DFT-r2SCAN predicts that tetragonal Ru3Ti5(110) surface in P4/mmm (10.8 Å film) has a calculated band gap of 0.00 eV.

DFT-r2SCAN predicts that a neutral Zr antisite on the Ge site (ZrGe) in tetragonal Cu2Zr2GeSiSb2 in P-4m2 (32-atom cell) has an avg. 1NN radial relaxation around the defect (+ outward, − inward) of 0.077 Å and a largest atomic shift in the host crystal of 0.108 Å.

DFT-PBEsol predicts that the (11-20) surface of BaSrAg2Zn2 in P-3m1 (6.9 Å film) has a work function of 3.05 eV.

HISS gives triclinic Nb4VO12 in P1 (remark: doubtful) a calculated maximum bandgap in the neighbourhood of the Fermi energy of 4.242 eV.